DFT results

Compound  Space group  Method  ΔH$_f$ [eV/atom]
Hf$_2$Ti$_2$O  P4/mmm  HSE06  -1.04
Zr$_2$CuSb$_3$  P$\bar{4}$m2  PET-MAD-S 1.6 (machine-learned potential)  -0.52
CaMgSn$_2$O$_6$  R3  PBEsol  -2.24
ordered In$_{0.75}$Al$_{0.25}$Sb  P$\bar{4}$m2  PBEsol  -0.08